Calculated properties

Task: estimate the DD-RSH-CAM result for a v_O center in trigonal Ag₂InGaO₄ (P3̄m1, trigonal) (2d site at (1/3, 2/3, 0.42)) (remark: further charges may be stable).
Answer: transition level above valence band (+2/+1) 1.32 eV, transition level below conduction band (+2/+1) 1.10 eV, transition level above valence band (+1/0) 1.88 eV and transition level below conduction band (+1/0) 0.53 eV

Task: estimate the HSE06 result for an Al_Hf center in triclinic CaHfTi₂O₇ (P1̄, triclinic) (2i site at (0.5, 0.76, 0.97)) (remark: further charges may be stable).
Answer: transition level above valence band (+3/+1) 1.27 eV, transition level below conduction band (+3/+1) 3.36 eV, transition level above valence band (+1/-1) 1.52 eV and transition level below conduction band (+1/-1) 3.11 eV